Task: estimate the rSCAN result for RuCu$_{3}$ (Pmmm).
Answer: calculated band gap 0.00 eV

Task: estimate the TASK result for BaPb$_{5}$Sr$_{2}$Ta$_{4}$O$_{18}$ (P$\bar{6}$).
Answer: calculated band gap 3.79 eV

Q: What does HSE give for Ba$_{4}$H$_{4}$At$_{3}$Cl (I4mm)?
A: The calculated band gap is 3.91 eV.

Task: estimate the rev-vdW-DF2 result for ordered Ba$_{0.5}$Sr$_{0.5}$PtGe$_{3}$ (Amm2) (uniaxial strain ε = -0.5% along [001]).
Answer: calculated band gap 0.00 eV

Q: What does TASK give for MgSe$_{2}$ (I4/mcm)?
A: The calculated band gap is 0.73 eV.

Task: estimate the LDA result for Ti$_{4}$C$_{5}$ (I4/m).
Answer: calculated band gap 0.00 eV

Task: estimate the HSE result for In$_{2}$Ga$_{2}$N$_{3}$As (Pmm2) ((010) biaxial strain, ε = +2.4%).
Answer: calculated band gap 0.00 eV

Q: What does GW (G0W0 from PBE) give for CsAuHgTe2 (Cmme)?
A: The calculated band gap is 1.50 eV.

Q: What does WC give for TiRh5 (Cmmm) (-1% uniaxial strain along [001])?
A: The calculated band gap is 0.00 eV.

Task: estimate the HSE result for NbVN (P31m).
Answer: calculated band gap 0.00 eV

Q: What does HSE give for Na$_{2}$LiH$_{2}$At (I4/mmm)?
A: The calculated band gap is 3.92 eV.

Task: estimate the HSE06+D3 result for orthorhombic antimony selenide (Pnma) ((100) biaxial strain, ε = -2%).
Answer: calculated band gap 1.35 eV
Measurements on unstrained Sb2Se3 (orthorhombic, Pnma) find a band gap of 1.2 eV (0 K, approximate).

Q: What does HSEsol+SOC give for Ba$_{8}$Cu$_{3}$Au (C2/m)?
A: The calculated band gap is 0.00 eV.

Q: What does LDA give for Ti$_{2}$PtPdIn$_{2}$ (P$\bar{6}$m2)?
A: The calculated band gap is 0.00 eV.

Task: estimate the HSE result for ordered Zn$_{0.25}$Cd$_{0.75}$Te (R3m).
Answer: calculated band gap 1.57 eV

Q: What does TPSSh give for Sc2Se3 (R-3m)?
A: The calculated band gap is 1.97 eV.
As measured, Sc2Se3 (Fddd) has a band gap of 2.13 eV.

Task: estimate the HSE result for Ba$_{2}$MgSeO$_{6}$ (Fm$\bar{3}$m).
Answer: calculated band gap 2.83 eV

Q: What does optB88-vdW give for ordered ZnGe$_{0.5}$Si$_{0.5}$Sb$_{2}$ (I$\bar{4}$)?
A: The calculated band gap is 0.00 eV.

Q: What does DD-r2SCANH give for Ba$_{2}$CuO$_{2}$F (R$\bar{3}$m)?
A: The calculated band gap is 4.99 eV.

Task: estimate the HSE result for ordered Rb$_{2}$S$_{0.5}$Se$_{0.5}$ (P4/mmm) ((001) biaxial strain, ε = -1%).
Answer: calculated band gap 2.80 eV

Q: What does GW (G0W0 from r2SCAN) give for ordered Mg$_{0.625}$Cd$_{0.125}$Zn$_{0.25}$O (P4/mmm) (at a pressure of 2.5 GPa)?
A: The calculated band gap is 2.72 eV.

Q: What does HISS give for LaCuO (P4/nmm)?
A: The calculated band gap is 0.00 eV.

Task: estimate the r²SCAN result for YTiInGa (F$\bar{4}$3m) (at the lattice parameters of YScInGa).
Answer: calculated band gap 0.00 eV

Q: What does HSE give for CaMg$_{2}$Ga$_{2}$ (I4/mmm)?
A: The calculated band gap is 0.00 eV.